Simulation summary

Formula, System, Functional, Remark, r(Si_attacked–O_leaving) [angstrom], Distance from the molecule-derived Br to the attacked Si site [angstrom], Distance between the Br of the molecule and the transferred H [angstrom], Distance between the leaving O and the transferred H [angstrom]
porous low-k organosilicate glass (SiCOH) with two methyl groups per three Si atoms (simulated as Si₂₇C₁₈O₄₅H₅₄), "reaction Si-O + HBr → Si-Br + H-O of one molecule with one Si-O bond, in the reaction product, for a 1.62 Å bond chosen as representative, where the Si under attack was bound to 3 O and 1 C and the departing O to 2 Si at 141° to the bond", r2SCAN+rVV10, the glass is a bond-switching model, 3.46, 2.21, 3.03, 0.97